r²SCAN predicts that an O atom (neighbours Ga at 1.89 Å (which has 4 O), Zn at 1.89 Å (3 O), Zn at 2.08 Å (4 O), In at 2.28 Å (5 O); 2.64 Å from the defect) at an O vacancy holding one H (charge +1; as H on metal; the missing O was bonded to 2 In and 1 Zn; nearest metals In at 2.1 Å, In at 2.1 Å, Zn at 2.7 Å, Zn at 3.6 Å and Zn at 3.6 Å) in amorphous InGaZnO4 with a low mass density of 5.53 g cm⁻³ (remark: such values missed their lab check; a learned potential made the glass) has a quadrupole coupling C_Q of ¹⁷O of 2.24 MHz and a field-gradient asymmetry η of 0.71.
LAK on r2SCAN geometries gives an O atom (bonded to 1 In, 1 Ga and 1 Zn at 1.92 to 2.16 Å) in amorphous In-Ga-Zn oxide (In:Ga:Zn = 3:1:1) (defect-free, quenched sample 2) (remark: such values missed their lab check; a learned potential made the glass) a quadrupole coupling C_Q of ¹⁷O of 3.71 MHz.
r²SCAN predicts that an O atom (bonded to 3 In and 1 Ga; 3.69 Å from the defect) at interstitial H (charge +1; as a hydroxyl; nearest metals Ga at 2.5 Å, In at 2.7 Å, In at 3.0 Å, In at 3.3 Å and Zn at 3.5 Å) in amorphous InGaZnO_x (In/Ga/Zn molar ratio 2/1/1) (remark: such values missed their lab check; a learned potential made the glass) has a quadrupole coupling C_Q of ¹⁷O of -3.11 MHz and a field-gradient asymmetry η of 0.19.
r2SCAN with semicore states gives an O atom (bonded to 3 In at 2.12 to 2.18 Å) in amorphous InGaZnO_x (In/Ga/Zn molar ratio 5/1/3) (undefected host, quenched structure no. 1) (remark: such values missed their lab check; a learned potential made the glass) a quadrupole coupling C_Q of ¹⁷O of 4.25 MHz.
HSE06 on r2SCAN geometries gives an O atom (bonded to 2 In and 1 Zn; 3.85 Å from the defect) at interstitial H (charge -1; as H on metal; nearest metals Zn at 1.8 Å, In at 1.9 Å, In at 2.8 Å, Zn at 3.1 Å and Ga at 3.3 Å) in amorphous In-Ga-Zn oxide (In:Ga:Zn = 3:1:2) (remark: such values missed their lab check; a learned potential made the glass; usually not the lowest form at this charge) a quadrupole coupling C_Q of ¹⁷O of 4.35 MHz.
r²SCAN predicts that an O atom (neighbours Ga at 1.87 Å (which has 4 O), Ga at 1.90 Å (4 O), Zn at 2.10 Å (4 O), In at 2.38 Å (5 O); 2.35 Å from the defect) at interstitial H (charge -1; as H on metal; nearest metals In at 1.9 Å, In at 1.9 Å, Ga at 2.8 Å, Ga at 2.9 Å and In at 3.2 Å) in amorphous InGaZnO_x (In/Ga/Zn molar ratio 4/2/3) (remark: such values missed their lab check; a learned potential made the glass; usually not the lowest form at this charge) has a quadrupole coupling C_Q of ¹⁷O of -4.13 MHz and a field-gradient asymmetry η of 0.69.
r²SCAN predicts that an O atom (bonded to 4 Zn; 3.90 Å from the defect) at interstitial H (charge +1; as a hydroxyl; nearest metals Zn at 2.3 Å, Zn at 2.4 Å, Zn at 2.5 Å, Zn at 2.6 Å and In at 2.7 Å) in amorphous InGaZnO_x (In/Ga/Zn molar ratio 1/1/4) (remark: such values missed their lab check; a learned potential made the glass) has a quadrupole coupling C_Q of ¹⁷O of 1.15 MHz and a field-gradient asymmetry η of 0.56.